Simulation summary

Q: What does DD-PBE0 on HSE06 geometries give for a F interstitial defect (F_{i}) in low quartz (O2Si) (charge 0, spin 1/2, about C1 symmetry, nucleus: F with 1 Si at 1.62 Å, part of the defect, 3.64 Å from the atom with the most spin)?
A: The ¹⁹F isotropic hyperfine interaction A_iso is -1.39 MHz, the axial component b of the fluorine-19 hyperfine interaction (A∥ = a_iso + 2b) is 3.20 MHz and the spin density integrated over the atom's Voronoi cell is 0.001 electrons.